HISS predicts that FeSi in P6/mmm, no. 191 (remark: doubtful) has a volume of 13.9 Å³/atom.
PET-OMAD-S (machine-learned potential) predicts that AlIn$_3$As$_2$Sb$_2$ in P3m1, no. 156 (ε_[0001] = -1%, uniaxial) has a volume of 29.7 Å³/atom.